Computed values

With PBE0-D3(BJ)//ωB97X-D3(BJ), we obtain for the gas-phase dissociative electron attachment e⁻ + AsH(NHMe)2 → AsH(NHMe) + NHMe⁻ (remark: not checked against measurements) a thermodynamic threshold (T = 0 K) of 2.20 eV.
Calculations on the gas-phase dissociative ionization e⁻ + nBuNH2 → CH3CH2CH2CH2NH + H⁺ + 2 e⁻ (parent molecule: butylamine) with CCSD(T)//ωB97X-D3(BJ) yield a thermodynamic threshold (T = 0 K) of 17.81 eV.
With r2SCAN-D4//ωB97X-D3(BJ), we obtain for the SnF2 + H⁺ + 2e⁻ channel in the electron ionization of gas-phase SnHF2 (remark: not checked against measurements) a thermodynamic threshold (T = 0 K) of 14.54 eV.
With ωB97M-V//ωB97X-D3(BJ), we obtain for the gas-phase dissociative electron attachment e⁻ + C6HF5 → C6HF4 (SMILES Fc1[c]cc(F)c(F)c1F) + F⁻ (parent molecule: pentafluorobenzene) (remark: not checked against measurements) a thermodynamic threshold (T = 0 K) of 2.04 eV.
With B2GP-PLYP-D3(BJ)//ωB97X-D3(BJ), we obtain for the gas-phase dissociative ionization e⁻ + BMe2(NSi2H6) → BMe2⁺ + NSi2H6 + 2 e⁻ (remark: not checked against measurements) a thermodynamic threshold (T = 0 K) of 11.76 eV.
With ωB97M-V//ωB97X-D3(BJ), we obtain for the reaction SnHF2(g) + e⁻ → SnF2⁺(g) + H⁻(g) + e⁻ (remark: not checked against measurements) a thermodynamic threshold (T = 0 K) of 11.10 eV.
With PBE0-D3(BJ)//ωB97X-D3(BJ), we obtain for the gas-phase dissociative electron attachment e⁻ + MoO2(OEt) → MoO2 + OEt⁻ (remark: not checked against measurements) a thermodynamic threshold (T = 0 K) of 2.84 eV.
With CCSD(T)//ωB97X-D3(BJ), we obtain for the SbCl4 + Cl⁻ channel of DEA to gaseous SbCl5 (remark: not checked against measurements) a thermodynamic threshold (T = 0 K) of -0.99 eV.
With CCSD(T)//ωB97X-D3(BJ), we obtain for dissociative electron attachment to gas-phase OsF3 yielding OsF2⁻ + F (remark: not checked against measurements) a thermodynamic threshold (T = 0 K) of 1.24 eV.
With CCSD(T)//ωB97X-D3(BJ), we obtain for OsS(g) + e⁻ → Os(g) + S⁻(g) (remark: not checked against measurements; includes a large, rough spin-orbit shift) a thermodynamic threshold (T = 0 K) of 1.87 eV.
Calculations on dissociative electron attachment to gas-phase InCl(AsH3) yielding In(AsH3)⁻ + Cl with CCSD(T)//ωB97X-D3(BJ) (remark: not checked against measurements) yield a thermodynamic threshold (T = 0 K) of 4.06 eV.
Calculations on the Al⁻ + OH channel in DEA to Al(OH) in the gas phase with PBE0-D3(BJ)//ωB97X-D3(BJ) (remark: not checked against measurements) yield a thermodynamic threshold (T = 0 K) of 4.89 eV.